DFT results

Calculations on the (010) surface of ScIn3S6 (P21/m) (3.8 Å film) with LDA yield a calculated minimum direct band gap of 1.570 eV.

Calculations on the PdLaSi(11-20) surface (P6_3/mmc) (6.3 Å thick film) with HSE (remark: doubtful: it includes the strain energy of another functional's geometry) yield a surface formation energy of 1.34 J/m^2.

With HSE, we obtain for Ga at the Zn position (Ga_Zn) in ZnSc2Y (P4/mmm) (site fraction 1/8) a density of electronic states g(E) within roughly 0.4 eV on either side of the Fermi level of 0.841 states/eV per atom.

With GGA-PBEsol, we obtain for a neutral Sr vacancy in BaSrAg2Zn2 (P-3m1) (24-atom cell, from the pure elements) a defect formation energy of 2.58 eV.